Calculated properties

Task: estimate the PBEsol result for Co2AuCuSn4 in P-3m1, No. 164.
Answer: volume 18.1 Å³ per atom

Q: What does PBEsol give for the point defect Br_Te (site 2 of 2) in Sc4GeTe3 in Cmmm, No. 65 (1 out of 12)?
A: The electronic density of states near the Fermi level (within about 0.4 eV) is 0.506 states/eV per atom.

Task: estimate the PBEsol result for the (010) surface of Cd2Hg3STe4 in Cm (4.5 Å film).
Answer: computed band-gap energy 1.56 eV

Task: estimate the PBEsol result for the (1 0 0) Ga5NAs4 surface in Imm2, No. 44 (5.8 Å slab).
Answer: ionization potential 5.10 eV

Q: What does LDA give for the (11-20) surface of Ag4Al3 in R-3m (5.8 Å film)?
A: The WF is 4.21 eV.

Task: estimate the r2SCAN+rVV10 result for Ge2Bi3SbTe8 in Pm.
Answer: me* 0.12 mₑ

Q: What does PBEsol+DMFT give for Fe2Co5Pt in R3m, No. 160?
A: The max. long-lived d moment (PM state) is 1.735 μB and the largest instantaneous d-shell moment m_inst is 2.372 μB.

Task: estimate the HISS result for the (1 0 0) BaMgGa3 surface in I-4m2, No. 119 (6.8 Å slab) (remark: doubtful: it includes the strain energy of another functional's geometry).
Answer: surface energy per unit area 0.89 J/m²